Computed values

Compound	Symmetry	Case	Theory	Remark	Result
Ni3Al4	No. 12	(001) surface, 13.7-Å-thick slab	WC	-	density of electronic states g(E) within roughly 0.2 eV on either side of the Fermi level 0.546 states/eV per atom
Cu3Au-type TiZn3	-	(111) surface, 6.7-Å-thick slab	PBE	-	density of electronic states g(E) within roughly 0.2 eV on either side of the Fermi level 0.900 states/eV per atom
HfTiSi2	-	(100) surface slab, approximately 7 Å thick, indexed in the unit cell of the ordered structure	MS2	-	density of electronic states g(E) within roughly 0.2 eV on either side of the Fermi level 0.535 states/eV per atom
HfMoSi	Pnma	(001) surface, 16.3 Å film	PBEsol	-	density of electronic states g(E) within roughly 0.2 eV on either side of the Fermi level 0.507 states/eV per atom
HfZrC2	No. 123	(110) surface, 7.0-Å-thick slab	r2SCAN	-	density of electronic states g(E) within roughly 0.2 eV on either side of the Fermi level 0.159 states/eV per atom
gold (Au)	-	(111) surface, 11.8-Å-thick slab	revPBE	-	density of electronic states g(E) within roughly 0.2 eV on either side of the Fermi level 0.305 states/eV per atom
InBi	-	(100) film, about 12 Å thick, with Sb for the outermost Bi	rSCAN	-	density of electronic states g(E) within roughly 0.2 eV on either side of the Fermi level 0.387 states/eV per atom
titanium monosilicide (TiSi)	-	(010) surface slab, approx. thickness 10 Å, Mo instead of the outermost Ti	WC	-	density of electronic states g(E) within roughly 0.2 eV on either side of the Fermi level 0.885 states/eV per atom
TiCrC2	No. 166	-	PBE	-	density of electronic states g(E) within roughly 0.2 eV on either side of the Fermi level 0.468 states/eV per atom; mean Fermi speed 2.944 10⁵ m/s
TaSnS4	No. 10	freestanding sheet, 1-layer slab	r2SCAN+D3(BJ)-ATM	-	density of electronic states g(E) within roughly 0.2 eV on either side of the Fermi level 0.385 states/eV per atom
NiIn2	No. 140	(101) surface, 10.3-Å-thick slab	PBE	doubtful	density of electronic states g(E) within roughly 0.2 eV on either side of the Fermi level 0.569 states/eV per atom
AlB2-type VB2	P6/mmm	(11-20) surface, 9.0 Å film	PBE	-	density of electronic states g(E) within roughly 0.2 eV on either side of the Fermi level 0.444 states/eV per atom